First-principles data

## TaW3S3Se5 [P3m1], neutral H interstitial, 36-atom cell
DFT (LDA) results
density of states within about 0.4 eV of the Fermi energy: 0.143 states/eV per atom

## Mn4MoTi [#216], Cu on the Mn site, substitution level 1/16
DFT-PBEsol results
density of states within about 0.4 eV of the Fermi energy: 1.318 states/eV per atom

## B20 NiSi, Mg on the Si site, substitution level 1/16
DFT-r2SCAN results
density of states within about 0.4 eV of the Fermi energy: 0.295 states/eV per atom

## Ta4W3Mo4 [C2/m]
SG4 results
density of states within about 0.4 eV of the Fermi energy: 0.552 states/eV per atom